In2NP (space group P3m1), (11-20) surface, 7.8 Å film by PBE → ionization energy 5.25 eV
RbBaI₃ (space group Pnma) by PET-MAD-S 1.6 (machine-learned potential) → formation energy -2.11 eV per atom
ordered Ga₀.₂Al₀.₈As (space group I-4) by PBE → hole mass (harmonic mean over directions) 0.207 m_e
(0001)-oriented epsilon-In₂S₃ surface, 8.8 Å thick by PBEsol → ionization energy 6.83 eV
ordered PbS₀.₆Se₀.₄ (space group R-3m) by PBEsol → formation energy -0.55 eV per atom
Ag₆AsPO₈ (space group P23) by PBEsol → volume 13.7 Å³ per atom
(110)-oriented Cu₄Zn surface (space group I4/m), 12.3 Å thick by PBE → mean distance to the nearest neighbour 2.527 Å, distance between the film's outermost nuclei 11.19 Å, shortest distance between two atoms 2.468 Å
ordered GaSe₀.₅S₀.₅ (space group P6₃mc) by PBE (remark: doubtful: it includes the strain energy of another functional's geometry) → formation energy -0.60 eV per atom
CdO (space group F-43m), (110) surface, 10.9 Å film by PBEsol → ionization energy 5.77 eV
ordered CdSe₀.₇₅Te₀.₂₅ (space group Cm) by PBE → lattice constant a 16.49 Å, lattice constant b 4.462 Å, lattice constant c 7.716 Å, density 5.387 g/cm³, mean distance to the nearest neighbour 2.710 Å, mean distance from Te to its 4 nearest neighbours 2.820 Å
AlSe (space group C2/m), atomically thin sheet, N = 4 layers by PBEsol+D3(BJ) → calculated smallest direct gap 2.025 eV
orthorhombic PtGe by rev-vdW-DF2 → density of states within about 0.2 eV of the Fermi level 0.251 states/eV per atom